DFT results

DFT-r2SCAN predicts that AcThB$_{2}$C$_{2}$ (space group C2/m) has a density of 8.20 g/cm³, a cohesive energy of 6.61 eV/atom and a states at Fermi level of 0.345 per eV per atom.

DFT-r2SCAN gives BaMg$_{2}$Sb$_{2}$ (space group Pnma) a density of 4.48 g/cm³, an energy above competing phases of 43 meV/atom and a cohesive energy of 3.04 eV/atom. Measurements on BaMg2Sb2 (Al2CaSi2 type, P-3m1) find a density of 4.47 g/cm³ (X-ray density).

G0W0@r2SCAN gives NiPdO$_{4}$ (space group P2/c) (start: r²SCAN) a least direct gap by G0W0 from r2SCAN of 1.86 eV and an excess of the least direct gap over the band gap by G0W0 from r2SCAN of 0.11 eV.

Quantum ESPRESSO (PBE, equivalent core) gives the HO–Si(NH)–S–Si–SH surface dimer at +0.5% strain a N 1s shift of -1.41 eV and a Si 2p shift of the right atom of 0.96 eV.

DFT-r2SCAN gives Ba4CeO6 (space group R-3c) a magnetic moment of 0.00 μB/atom.

Quantum ESPRESSO (PBE, equivalent core) gives H–Si–Si(O)–CH3 dimers at −0.5% strain a Si 2p shift of the right atom of 0.76 eV.

VASP (PBEsol with hybrid band edges) gives CuInSe2, doped with 10^17.2 cm⁻³ Zn, grown at 600 °C with anion share 0.4 and copper share 0.8 (remark: in holes, at the solubility limit) a log10 of the doping limit per cm³ of 3.535.

r2SCAN+rVV10 predicts that the (010) surface of orthorhombic BeSiN2 (space group Pna21) has an ionization potential of 6.63 eV.

Our DFT code (r2SCAN) predicts that GaP–AlP mixed crystal with 10% AlP and Be impurities at a density of 10^19 cm⁻³ (growth conditions: 1000 °C, anion share 0.4) has a log10 of the holes per cm³ of 19.00, an acceptor level of 0.0435 eV, a log10 of the compensating charge per cm³ of 12.89 and a supersaturation of -0.601 eV.

DFT-r2SCAN gives GaN: GaN with 1 F, 1 O and 2 H added, and 1 Ga and 1 N removed, in charge state −1, structure 92f3f2 an energy from the start of -0.53 eV.

r2SCAN+rVV10 gives the (110) surface of SrN2 (space group I4/mmm) a work function of 1.89 eV.

learned potential, on a structure that it relaxed and DFT didn't predicts that the (11-21) surface of Y3CuAg2In3 (space group P-62m) has an adsorption energy of N by a learned potential, on a structure that it relaxed and DFT didn't of -1.10 eV.

DFT-r2SCAN predicts that cesium metaarsenite (CsAsO$_{2}$) (space group Pbcm) has a volume of 22.7 Å³/atom.

r2SCAN+rVV10 predicts that orthorhombic lithium gallium sulfide has a density of 2.95 g/cm³, an energy above competing phases of -97 meV/atom and a cohesive energy of 3.89 eV/atom. Measurements on LiGaS2 (Pna21) find a density of 2.94 g/cm³ (calculated X-ray density).

DFT-r2SCAN predicts that SrIF (space group P4/nmm) has a volume of 27.7 Å³/atom.

DFT-r2SCAN predicts that DyNiB$_{4}$ (space group I4/mmm) (remark: 4f moments left out) has a magnetic moment of 0.00 μB/atom.

r2SCAN+rVV10 predicts that Re$_{3}$Se$_{4}$Cl (space group P$\bar{1}$) has a formation energy of -0.57 eV/atom.

DFT-r2SCAN predicts that Ta$_{6}$AsSe$_{3}$ (space group P2$_{1}$/m) has a formation energy of -0.47 eV/atom.

DFT-PBE gives a Σ5(210) Ag boundary containing B and Be solutes a boundary energy of -0.094 J/m², a work of separation of 1.46 J/m², a segregation energy of the least bound solute of -0.634 eV and a boundary expansion of 0.646 Å.

DFT-r2SCAN predicts that interstitial H in Ca3Y3Pd7 (space group R3) has a binding energy of one added H atom of 0.31 eV, a volume that one added H atom takes up of 3.5 Å³ and a change of the cell's net moment with one H atom added of 0.00 μB.

DFT-r2SCAN gives lutetium oxysulfide (Lu$_{2}$O$_{2}$S) (space group P6$_{3}$/mmc) a magnetic moment of 0.00 μB/atom.

DFT-r2SCAN gives potassium trichlorostannate (KSnCl$_{3}$) (space group Pnma) an electronic permittivity by r2SCAN of 3.66.

DFT-PBE gives the (110) surface of Y3In5 (space group Cmcm) a work function of 3.89 eV.

DFT-r2SCAN gives cubic lanthanum oxyfluoride (space group F$\bar{4}$3m) a density of 6.10 g/cm³ and a cohesive energy of 6.65 eV/atom. In experiments on LaOF (CaF2 type, Fm-3m), the density is 6 g/cm³ (X-ray density from lattice constants, X-ray diffraction).

r2SCAN+rVV10 predicts that LaPt (space group Pmma) has a volume of 23.9 Å³/atom.

DFT-PBEsol gives CaScGe$_{2}$ (space group P2$_{1}$/m) a density of 4.55 g/cm³ and a states at Fermi level of 0.55 per eV per atom.

r2SCAN+rVV10 gives Cs2PtI6 (space group Fm-3m) a formation energy of -0.97 eV/atom.

r2SCAN+rVV10 predicts that Sr$_{2}$ScIrSb$_{2}$ (space group P$\bar{4}$m2) has a volume of 26.6 Å³/atom.

DFT-HSE06 predicts that Cs$_{3}$AlO$_{3}$ (space group C2/m) has a computed band gap of 4.19 eV.

DFT-r2SCAN gives Li3Ba3Cu2P2 (space group R3m) a density of 4.15 g/cm³, an energy above competing phases of 48 meV/atom, a cohesive energy of 3.17 eV/atom and a states at Fermi level of 0.20 per eV per atom.

r2SCAN+rVV10 predicts that HfSnGeS$_{6}$ (space group P312) has a magnetic moment of 0.00 μB/atom.

DFT-r2SCAN predicts that NdPt$_{2}$H$_{2}$ (space group P6/mmm) (remark: 4f moments left out) has a magnetic moment of 0.00 μB/atom.